DFT results

Cs₃NdNb₂O₈ (space group P-3m1, no. 164) was studied in DFT-r2SCAN, where its minimum Nb–O interatomic distance equals 1.79 Å, its minimum Nd–O interatomic distance equals 2.38 Å and its minimum Cs–O interatomic distance equals 2.84 Å.
mercury(II) orthoborate (space group R-3c, no. 167) was studied in r2SCAN+rVV10, where its minimum B–O interatomic distance equals 1.37 Å and its minimum Hg–O interatomic distance equals 2.03 Å.
La3Pd3Al (space group Cmcm) was studied in DFT-r2SCAN, where its minimum Pd–Al interatomic distance equals 2.60 Å, its nearest-neighbour Pd–Pd distance equals 2.90 Å and its minimum La–Pd interatomic distance equals 3.09 Å.
Within r2SCAN+U, Ni₂FeSnO₆ (space group R3, no. 146) is found to have a minimum Fe–O interatomic distance of 1.97 Å, a minimum Ni–O interatomic distance of 1.99 Å and a minimum Sn–O interatomic distance of 2.02 Å.
Within DFT-r2SCAN, TaFe₅ (space group F-43m, no. 216) is found to have a nearest-neighbour Fe–Fe distance of 2.38 Å and a minimum Ta–Fe interatomic distance of 2.80 Å.
Within DFT-r2SCAN, Gd₃Mg₃InGa₂ (space group P-62m, no. 189) is found to have a minimum Mg–Ga interatomic distance of 2.82 Å, a minimum Mg–In interatomic distance of 2.93 Å and a minimum Gd–Ga interatomic distance of 3.16 Å.
Ni20Sn3B6 (space group Fm-3m) was studied in DFT-r2SCAN, where its minimum Ni–B interatomic distance equals 2.07 Å and its minimum Ni–Sn interatomic distance equals 2.48 Å.
Y₅Sc₄Ga₄ (space group I4/m, no. 87) was studied in DFT-r2SCAN, where its minimum Sc–Ga interatomic distance equals 2.87 Å and its minimum Y–Ga interatomic distance equals 3.07 Å.
Within DFT-r2SCAN, CaAlCmO₄ (space group I4mm, no. 107) is found to have a minimum Al–O interatomic distance of 1.84 Å, a minimum Ca–O interatomic distance of 2.29 Å and a d_NN(Cm–O) of 2.31 Å.
Within r2SCAN+rVV10, TiTa₂Se₆ (space group C2/m, no. 12) is found to have a minimum Ta–Se interatomic distance of 2.56 Å and a minimum Ti–Se interatomic distance of 2.56 Å.
MnAl2I6Cl2 (space group C2/m) was studied in r2SCAN+U+rVV10, where its minimum Al–Cl interatomic distance equals 2.18 Å, its minimum Al–I interatomic distance equals 2.49 Å and its minimum Mn–Cl interatomic distance equals 2.66 Å.
Within r2SCAN+rVV10, C₈H₄ClNO₂Te (space group P2₁/c, no. 14) is found to have a minimum C–H interatomic distance of 1.08 Å, a minimum O–N interatomic distance of 1.30 Å, a minimum C–N interatomic distance of 1.34 Å, a nearest-neighbour C–C distance of 1.36 Å, a minimum C–O interatomic distance of 1.36 Å and a minimum C–Te interatomic distance of 2.05 Å.
SrPd₂Zn (space group R-3m, no. 166) was studied in DFT-r2SCAN, where its minimum Pd–Zn interatomic distance equals 2.57 Å, its minimum Sr–Pd interatomic distance equals 3.19 Å and its minimum Sr–Zn interatomic distance equals 3.28 Å.
CsMn(NO₂)₃ (space group R3, no. 146) was studied in r2SCAN+U, where its minimum N–O interatomic distance equals 1.24 Å, its minimum Mn–O interatomic distance equals 2.30 Å and its minimum Cs–O interatomic distance equals 3.10 Å.
Rh3Sn2Sb2 (space group P21/c) was studied in DFT-r2SCAN, where its minimum Rh–Sb interatomic distance equals 2.56 Å and its minimum Rh–Sn interatomic distance equals 2.66 Å.
Sc₂OBr₂ (space group C2/m, no. 12) was studied in r2SCAN+rVV10, where its minimum Sc–O interatomic distance equals 2.05 Å and its minimum Sc–Br interatomic distance equals 2.74 Å.